Q: What does r2SCAN give for the recoil ejection of H from the surface of 4H-SiC(0001), with one H on each top Si atom (kick along the outward normal to the H atom, which has 1 H-Si bond to the surface and is outermost, 0.98 nm² cell at 0 K) (remark: Bader's method divides the host's own bonds unreliably)?
A: The pre-recoil average Bader net charge of the silicon atoms bonded to it is 2.69 e.